DFT results

With PBEsol ΔSCF on r2SCAN+rVV10 geometries, we obtain for a surface Co atom (bonded to 9 Co, and to Cl of the adsorbate; 0.1 Å above the adsorbate-free surface's top heavy atom; one of 5 alike) beside reacted SiCl4 (split into Cl2Si (on Co) and 2 × Cl (on Co)) on clean (0001) surface of cobalt (adsorbed at a surface density of 1.19 × 10¹⁴ per cm²) (remark: its lab check passed, but had no case like this; its calibration, in a metal, may not carry over; other products may be lower; about the mean of a spin-split line) a core-level Co 2p3/2 binding energy (from the Fermi level, calibrated to one measured line) of 778.14 eV.